Calculated properties

Si dangling bond with mixed back-bonding (two O, one Si) near SiO2-covered Si(111), 1.4 Å into the amorphous SiO2 from interface 1, total charge 0, reaction: Si• + HF → Si-F + H by hybrid DFT (HSE06) (remark: one path at one site in one model; the released atom ends up bonded, not free; not checked against measurements) -> ΔEIS vs. DB⁰ + HF(g) -0.05 eV, transition-state energy relative to the isolated neutral dangling bond and gas-phase HF 0.11 eV